Within r2SCAN+rVV10, Sm<sub>2</sub>Se<sub>2</sub>S [Cmcm] (remark: 4f moments left out) is found to have a magnetization M of 0.00 Bohr magnetons per atom.